Simulation summary

r2SCAN gives an O atom (bonded to 2 In and 1 Zn; 3.11 Å from the defect) at interstitial H (charge +1; as a hydroxyl; nearest metals Zn at 2.4 Å, Zn at 2.5 Å, Zn at 2.5 Å, In at 2.7 Å and Ga at 2.9 Å) in amorphous InGaZnO4 (remark: not checked against measurements; a learned potential made the glass; without the cell's charged background, about 0.2 eV higher per unit of positive charge; with the core hole its sign may differ) an initial-state ΔBE(O 1s) vs. the O mean in the defect-free film of -0.49 eV and an initial-state O 1s core-level binding energy shift relative to the same atom in the defect-free structure of 0.13 eV.